DFT results

AuCoO₂(11-20) surface [R-3m] (7.2 Å film) was studied in r²SCAN+rVV10, where its largest on-site spin moment equals 2.634 Bohr magnetons.
Neutral O in an interstitial position in MgMnAu₁₄ [P4/mmm] (32-atom cell) was studied in HSEsol (remark: doubtful: the result may have an error that comes from the set-up or the analysis), where its largest on-site spin moment equals 4.518 Bohr magnetons.
Within r²SCAN+D4, NaCuF₃ [Pnma] is found to have a largest on-site spin moment of 0.786 Bohr magnetons.
Within HSE06, a slab model of the (110) surface of Rb₂MnCu₂Te₄ (about 8 Å thick (on the ordered crystal's own axes)) is found to have a largest on-site spin moment of 3.963 Bohr magnetons.
Within PBEsol, Ba₂HoTaO₆ [Fm-3m] is found to have a largest on-site spin moment of 3.837 Bohr magnetons.
Within WC, Cs2P2MnSe6 [P21/c] is found to have a largest on-site spin moment of 4.183 Bohr magnetons.
Within PBEsol+SOC, Li₃UO₄ [I4/mmm] (remark: doubtful: the moment doesn't fit the electron count, so bands are partly filled on this k-mesh) is found to have a largest on-site spin moment of 0.889 Bohr magnetons and a maximum absolute local orbital moment of 1.171 Bohr magnetons.
Within HISS, the (110) surface of LaCu2F6 [C2/m] (11.1 Å film) is found to have a largest on-site spin moment of 0.503 Bohr magnetons.
Within PBEsol, a neutral O vacancy (site 2 of 5) in BaUSi2O8 [Cmcm] (24-atom cell) (remark: doubtful: differences from other cells or methods may come from unequal k-meshes, smearings or other settings) is found to have a largest on-site spin moment of 1.065 Bohr magnetons.
The (001) surface of NiV2O6 [C2/c] (5.3 Å film) was studied in mBEEF, where its largest on-site spin moment equals 1.673 Bohr magnetons.
Pb on the Al site in WAlO₄ [C2/m] (1 in 6) was studied in HSE06 (remark: doubtful: two programs disagree under PBEsol), where its largest on-site spin moment equals 0.498 Bohr magnetons.
Within HSE06, Ag substituting for Rh (site 4 of 5) in Rh5Co7 [P3m1] (6.67% Ag) is found to have a largest on-site spin moment of 2.301 Bohr magnetons.
Within LDA, CsCl-type ScCo is found to have a largest on-site spin moment of 0.005 Bohr magnetons.
Within r²SCAN, a slab model of the (0001) surface of MnAu₃ (about 9 Å thick) (remark: not the ground state) is found to have a largest on-site spin moment of 4.516 Bohr magnetons.
Within PBEsol, a slab model of the (110) surface of Cs₂TlVF₆ (about 13 Å thick, with Cl for the outermost F) is found to have a largest on-site spin moment of 1.655 Bohr magnetons.
BaIrPdO₆ [P312] was studied in r²SCAN, where its largest on-site spin moment equals 1.437 Bohr magnetons.
Within SCAN, N on the O site (site 1 of 2) in Ba₂SrO₃ [Fddd] (1 in 12) (remark: doubtful: differences from other cells or methods may come from unequal k-meshes, smearings or other settings) is found to have a largest on-site spin moment of 0.579 Bohr magnetons.
Within PBEsol, Ru on the Ti site in LiNbO3-type MgTiO₃ [R3c] (1 in 8) (remark: doubtful: differences from other cells or methods may come from unequal k-meshes, smearings or other settings) is found to have a largest on-site spin moment of 1.164 Bohr magnetons.
Within LDA, TaWIr₃Co₃ [Amm2] is found to have a largest on-site spin moment of 0.000 Bohr magnetons.
Within PBEsol, a neutral Zn-on-Te antisite (site 1 of 2) in BeZnTe2 [Pmc21] (32-atom cell) (remark: doubtful: the result may have an error that comes from the set-up or the analysis) is found to have a largest on-site spin moment of 0.202 Bohr magnetons.
O′3-type Na₃SbCo₂O₆(010) surface (13.6 Å film) was studied in HSE06, where its largest on-site spin moment equals 2.696 Bohr magnetons.
pyroxene-type FeGeO₃(001) surface (5.0 Å film) was studied in HSE06, where its largest on-site spin moment equals 3.479 Bohr magnetons.
Within HSE06, FeSb₂F₈ [C2/m] is found to have a largest on-site spin moment of 3.632 Bohr magnetons.
Within PBEsol, Sb on the Te site in CsRbHgTe [F-43m] (1 in 8) (remark: doubtful: differences from other cells or methods may come from unequal k-meshes, smearings or other settings) is found to have a largest on-site spin moment of 0.624 Bohr magnetons.